orthorhombic AgSc3 (Immm, No. 71) was studied in r2SCAN meta-GGA, where its bare intraband plasma frequency ħω_p equals 3.09 eV, its smallest principal Drude plasma energy ħω_p equals 2.50 eV, its energy of the lowest plasmon mode equals 12.13 eV, its negative of the ratio of the real to the imaginary part of the permittivity at 633 nm equals 0.10, its percentage of solar radiation absorbed by an opaque slab equals 43 % and its visible light transmittance of a 10 nm film equals 33 %.

Within r2SCAN meta-GGA, monoclinic CoZr2 (C2/m, No. 12) is found to have a bare intraband plasma frequency ħω_p of 3.35 eV, a smallest principal Drude plasma energy ħω_p of 2.55 eV, an energy of the lowest plasmon mode of 16.58 eV, a negative of the ratio of the real to the imaginary part of the permittivity at 633 nm of 0.04, a percentage of solar radiation absorbed by an opaque slab of 39 % and a visible light transmittance of a 10 nm film of 18 %.

Within r2SCAN+rVV10, 1T-MoS2 is found to have a bare intraband plasma frequency ħω_p of 3.44 eV, a smallest principal Drude plasma energy ħω_p of 2.01 eV, an energy of the lowest plasmon mode of 7.96 eV, a negative of the ratio of the real to the imaginary part of the permittivity at 633 nm of 0.07, a percentage of solar radiation absorbed by an opaque slab of 53 % and a visible light transmittance of a 10 nm film of 57 %.

Within r2SCAN meta-GGA, Sr3Pt7Zn2 (R-3m) is found to have a bare intraband plasma frequency ħω_p of 3.13 eV, a smallest principal Drude plasma energy ħω_p of 2.42 eV, an energy of the lowest plasmon mode of 11.87 eV, a negative of the ratio of the real to the imaginary part of the permittivity at 633 nm of 0.24, a percentage of solar radiation absorbed by an opaque slab of 41 % and a visible light transmittance of a 10 nm film of 24 %.